DFT results

Calculations on Sc2Pt5Au [Pbam] with r²SCAN yield a total DOS at the Fermi energy calculated with SOC of 0.44 per eV per atom.
With r²SCAN, we obtain for AgPuO4 [Cmmm] a total DOS at the Fermi energy calculated with SOC of 0.12 per eV per atom.
With r²SCAN, we obtain for SrAuInGa2 [Imm2] a total DOS at the Fermi energy calculated with SOC of 0.33 per eV per atom.
With r²SCAN, we obtain for ScTi2Pt9 [P4/mmm] a total DOS at the Fermi energy calculated with SOC of 0.32 per eV per atom and a cohesive energy with SOC of 5.95 eV/atom.